{"compound": "beta-HgS", "space_group": "F-43m", "system": "+1.2% uniaxial strain along [110]", "method": "AM05", "energy relative to the unstrained cell [meV/atom]": 0.508, "uniaxial stress, positive in tension [GPa]": 0.519}
{"compound": "Br2 Cd1 I4 In1 Rb1", "space_group": "C2", "system": "+1.5% equibiaxial strain in (001), other strain components zero", "method": "vdW-DF2", "remark": "doubtful: it relaxed to a cell whose proportions differ from the given one's by over 8%", "energy relative to the unstrained cell [meV/atom]": 2.000, "mean in-plane stress, positive in tension [GPa]": 0.530}
{"compound": "Cu4LiAl", "space_group": "C2/m", "method": "DFT-r2SCAN", "remark": "without LO-TO splitting", "highest zone-center phonon frequency [cm⁻¹]": 508}
{"compound": "Se5 Ta2", "space_group": "Pmmn", "system": "biaxially strained by -3% in the (001) plane", "method": "PET-MAD-S 1.6+D3(BJ) (machine-learned potential)", "volume [Å³ per atom]": 31.1}
{"compound": "Ge2 O6 Pb1 Sr1", "space_group": "Fm-3m", "system": "+1.5% axial strain in the [111] direction", "method": "rVV10", "energy relative to the unstrained cell [meV/atom]": 2.350, "uniaxial stress, positive in tension [GPa]": 4.401}
{"compound": "Al1 In6 P5 Sb2", "space_group": "R3m", "method": "MACE-MPA-0+D3(BJ) (machine-learned potential)", "elastic constant C44 [GPa]": 19.14, "Poisson's ratio (Hill average)": 0.342, "Vickers hardness (empirical estimate) [GPa]": 3.309, "longitudinal speed of sound in a polycrystal [km/s]": 4.335, "transverse speed of sound in a polycrystal [km/s]": 2.125, "elastic Debye temperature [K]": 236.2}
{"compound": "Ge2 N1 Zr6", "space_group": "P-31m", "system": "biaxially strained by +2% in the (11-20) plane", "method": "PET-MAD-S 1.6 (machine-learned potential)", "volume [Å³ per atom]": 21.1}
{"compound": "Fe7 In1 N2", "space_group": "Fm-3m", "method": "DFT-PBEsol", "lattice constant a [Å]": 7.521, "density [g/cm³]": 8.332, "mean distance to the nearest neighbour [Å]": 2.036, "shortest distance from In to its first shell of neighbours [Å]": 2.659, "longest distance from In to its first shell of neighbours [Å]": 2.659}
{"compound": "cubic SrMoO3", "method": "DFT-PBEsol", "formation energy [eV per atom]": -2.50, "measured": "formation enthalpy = -306 kcal/mol (298 K)"}
{"compound": "Rh4Ru", "space_group": "R-3m", "method": "DFT-HSE06", "density of states within about 0.2 eV of the Fermi level [states/eV per atom]": 0.877}
{"compound": "Ge1 Sc1 Si1", "space_group": "Cmcm", "system": "cell parameters taken from ScAlGe", "method": "MS1", "density of states within about 0.2 eV of the Fermi level [states/eV per atom]": 0.363}
{"compound": "Ti3RuZn2", "space_group": "P4/mmm", "system": "+3% uniaxial strain along [001]", "method": "BLYP", "density of states within about 0.2 eV of the Fermi level [states/eV per atom]": 0.530}
{"compound": "Cd1 Pb3 S6 Sn2", "space_group": "C2/m", "method": "DFT (LDA)", "remark": "doubtful: it includes the strain energy of another functional's geometry", "formation energy [eV per atom]": -0.57}
{"compound": "Ni4 Pd1 Pt1 Ru2", "space_group": "Pmm2", "method": "DFT-r2SCAN", "theoretical band gap [eV]": 0.00}
{"compound": "Mn2 S4 Ti1", "space_group": "Cm", "system": "+1.6% equibiaxial strain in (001), other strain components zero", "method": "DFT-r2SCAN", "net magnetic moment [μB per atom]": 1.43}
{"compound": "Al1 As8 Ga3 In4", "space_group": "P-4m2", "system": "+3% axial strain in the [110] direction", "method": "Hartree-Fock", "theoretical band gap [eV]": 6.38}
{"compound": "Ir1 Ni5", "space_group": "P-62m", "system": "at a pressure of 8 GPa", "method": "HSEsol", "remark": "doubtful", "volume [Å³ per atom]": 11.0}
{"compound": "Sc2VPO8", "space_group": "Amm2", "method": "HSE06+BSE", "binding energy of the lowest direct exciton [eV]": 1.141, "energy of the lowest bright exciton [eV]": 3.577, "refractive index at 589 nm with excitons": 2.043}
{"compound": "Au3In3S3Te2Se", "space_group": "Cm", "method": "vdW-DF3-opt2", "density of states within about 0.4 eV of the Fermi level [states/eV per atom]": 0.316}
{"compound": "Cu1 Mg1 S1 Te1", "space_group": "P4/mmm", "system": "at a pressure of 4.5 GPa", "method": "DFT-PBEsol", "refractive index at 589 nm": 1.667, "extinction coefficient at 589 nm": 0.826, "refractive index at 193 nm": 2.092, "extinction coefficient at 193 nm": 2.099}
{"compound": "Hf3 S8 V1", "space_group": "R-3m", "method": "DFT (LDA)", "density of states within about 0.4 eV of the Fermi level [states/eV per atom]": 0.356, "spin polarisation near the Fermi level [%]": 62.20, "largest spin moment on one atom [μB]": 0.866}
{"compound": "Fe5 Hf1", "space_group": "F-43m", "system": "biaxially strained by -1% in the (001) plane", "method": "DFT (LDA)", "density of states within about 0.2 eV of the Fermi level [states/eV per atom]": 1.217, "spin polarisation near the Fermi level [%]": -31.93, "largest spin moment on one atom [μB]": 2.669, "magnetocrystalline anisotropy (positive for an easy axis) [meV/atom]": 0.008, "magnetocrystalline anisotropy per volume (positive for an easy axis) [MJ/m³]": 0.113, "orbital moment of the most magnetic element [μB]": 0.069}
{"compound": "Ge1 O8 Sn3", "space_group": "Pmmm", "system": "biaxially strained by +0.5% in the (010) plane", "method": "PET-OMat-S+D3(BJ) (machine-learned potential)", "energy relative to the unstrained cell [meV/atom]": 0.862, "mean in-plane stress, positive in tension [GPa]": 2.319}
{"compound": "Ca2 Ga1 Ir1 O6", "space_group": "C2/m", "method": "BLYP", "density of states within about 0.2 eV of the Fermi level [states/eV per atom]": 0.525, "spin polarisation near the Fermi level [%]": -44.28, "largest spin moment on one atom [μB]": 0.900}